monoclinic hafnium oxide, C_O center, charge +3, at a 3-fold site of O, C1 symmetry, local vibrational mode: the 2nd highest of 2, an asymmetric O-C-O stretch by DFT-r2SCAN (remark: its lab check passed, but had no case like this) => mode frequency (harmonic) 927 cm-1, harmonic LVM frequency (defect carbon as ¹³C instead of ¹²C) 904 cm-1, ω_harm (¹⁶O→¹⁸O, one O at 1.41 Å from defect C) 913 cm-1
cleavage of acac* into CH3CCHC(CH3)O* and O* on Al/Ir-terminated IrAl(110), acac: acetylacetonate by optB88-vdW//rev-vdW-DF2 (remark: the same calculation in rev-vdW-DF2 missed its lab check) => ETS − EIS, with the adsorbed reactant as initial state 0.25 eV
Cu_Mo in free-standing monolayer 2H-MoTe2 by DFT-HSE06 (remark: may be a broken-symmetry spin state; such sites, shapes and spins missed their lab check) => total spin magnetization for charge state -1 2 Bohr magnetons, total spin magnetization for charge state -2 1 Bohr magnetons
gaseous Ni(O2CH)2⁻, doublet, anion of: bis(formato)nickel by ωB97X-D3(BJ) => zero-point energy 1.244 eV
HfO2/SiO2/strained-Si0.75Ge0.25(001) stack (Si in-plane lattice parameter), Si dangling bond (backed by two Ge and one O) with Sb in place of the Si (charge 0; at the Si0.75Ge0.25/SiO2 interface at the channel's lower face; nearest its centre are Sb at 0.0 Å, O at 2.0 Å and Ge at 2.6 Å) in a stack by PBEsol on HSE06 geometries (remark: atoms' shifts narrowly missed their lab check; one small model of the interface; the alloy is an ordered stand-in) => initial-state shift in the 2p binding energy of one silicon atom caused by the defect centered 4.3 Å away 0.02 eV
the reaction CCCC* → CCC* + C* on Al-terminated RuAl(100) by rev-vdW-DF2 (remark: not checked against measurements) => reaction energy with each species adsorbed separately 1.13 eV
ionizing electron–Li(OH) collision yielding OH⁺ + Li + 2e in the gas phase by ωB97M-V//ωB97X-D3(BJ) (remark: not checked against measurements) => thermochemical threshold Eth(0 K) 17.36 eV
the reaction OCCHCO* → CHCO* + CO* on Ru(10-11) by harmonic transition-state theory on rev-vdW-DF2 (remark: this method missed its lab check on barriers) => log10 k_fwd (s⁻¹) at 200 °C 4.2, log10 k_fwd (s⁻¹) at 300 °C 6.0, log10 k_fwd (s⁻¹) at 400 °C 7.2, log10 of the backward rate constant in site⁻¹ s⁻¹ at 300 °C and unit coverages 0.8
α-quartz silica, V_O–F_O complex, charge 0, spin 1/2, about C1 symmetry, nucleus: O with 2 Si at 1.62 to 1.65 Å, 1.65 Å from the atom with the most spin, the higher in isotropic coupling's size of 2 such by DFT-HSE06 => p-projected spin magnetization within the atom's PAW sphere 0.039 electrons
Si(100)-(2×1), with one H on each dimer atom, loss peak (mostly the Si-H stretch of SiH bonded to three Si) in the infrared difference spectrum (after less before, reacting groups only, field normal to the surface, 20 cm-1 line width) of the step Si-H* + SiCl4 → Si-SiCl3* + HCl, 1.2 nm² cell by r2SCAN+rVV10 (remark: not checked against measurements; this method's intensities are noisy on Si and Ge, and weak ones by twofold or more; the product may have lower forms) => IR band strength lost per cell, taken as that of one line with the same peak amplitude 74 km/mol
C(0001) (graphite), one impact of a neutral 30 eV Ar atom, incident along the normal, on a line that passes 0.08 Å from C at the top and 1.36 Å from C at the top, slab at 0 K, at the moment of the greatest force on the projectile by DFT-r2SCAN (remark: not checked against measurements; one trajectory, not a mean) => P.E. w.r.t. the resting slab and a non-interacting projectile 15.48 eV
CH2C(CH)O adsorbed on Pt(111) by r2SCAN+rVV10//rev-vdW-DF2 (remark: the same calculation in rev-vdW-DF2 missed its lab check) => formation energy relative to CH4(g), H2O(g) and H2(g) 3.67 eV
freestanding 2H-phase MoS2 monolayer with one Mo atom replaced by Ta under 2% in-plane biaxial tension by dielectric-dependent range-separated hybrid r2SCAN (remark: a charge is only barely stable; such values missed their lab check) => (+/0) CTL above the VBM 0.04 eV, donor ionization energy (+/0) 2.20 eV, CTL (+1/0) w.r.t. vacuum -6.47 eV
CH3CHCH* dissociation to CH3CCH* + H* at the (110) surface of molybdenum by harmonic transition-state theory on rev-vdW-DF2 (remark: this method missed its lab check on barriers; no saddle, as the path falls straight to the products) => log10 of the backward rate constant in site⁻¹ s⁻¹ at 300 °C and unit coverages 2.3
freestanding ZrO2 membrane with (100) faces and 6 cation layers, derived from the polar oIII polymorph (Pca2_1), polarization along c, HCl adsorbed on both sides, 2 per side per 26 Å² surface cell by r2SCAN+rVV10 (remark: not checked against measurements) => surface stress along the 5.06 Å cell edge (tensile positive) -4.49 N/m, surface stress σs perpendicular to the 5.06 Å cell vector (negative if compressive) -4.70 N/m, surface shear stress magnitude along the 5.06 Å cell vector 1.36 N/m
amorphous oxide with a metal composition of In:Ga:Zn = 1:3:6, Zn atom (neighbours O at 1.95, 1.96, 1.96 and 2.13 Å; nearest metal Ga at 2.88 Å; 3.63 Å from the defect) at an O vacancy (charge +1; the missing O was bonded to 1 In, 2 Ga and 1 Zn; nearest metals Ga at 1.7 Å, Zn at 1.9 Å, In at 2.5 Å, Ga at 2.7 Å and Ga at 3.0 Å) by LAK on r2SCAN geometries (remark: a learned potential made the glass; it may ionize in a larger cell; this form is never the stable one in HSE06) => s contribution to the local spin moment in the PAW sphere 0.007 electrons, p-projected spin density integrated over the atomic PAW sphere 0.003 electrons, l = 2 spin population in the atom's PAW augmentation sphere 0.001 electrons